Simulation summary

An O atom (bonded to 2 In and 2 Zn; 3.19 Å from the defect) at an O vacancy (charge 0; the missing O was bonded to 2 In, 1 Ga and 1 Zn; nearest metals Ga at 1.5 Å, Zn at 1.8 Å, In at 2.0 Å, In at 2.5 Å and Zn at 3.3 Å) in amorphous InGaZnO₄ cooled from the melt at 3 K/ps was studied in LAK on r2SCAN geometries (remark: such values missed their lab check; a learned potential made the glass), where its quadrupole coupling C_Q of ¹⁷O equals -1.71 MHz.